Calculated properties

r²SCAN+rVV10 with HSE06 band edges predicts that the InGaO3 (0001)/Si3Ge (110) [diamond structure (100)] heterojunction has a hole barrier from InGaO3 into Si3Ge of -3.79 eV and an electron barrier from Si3Ge into InGaO3 of -1.32 eV.

r²SCAN+rVV10 gives the rhodium ditelluride/MoSSe monolayer (S side down) junction a work of separation without relaxation of 0.322 J/m^2, a sheet-to-surface distance of 3.29 Å, a contact work function of 5.20 eV and a vacuum level (VL) shift due to the added sheet of -0.913 eV.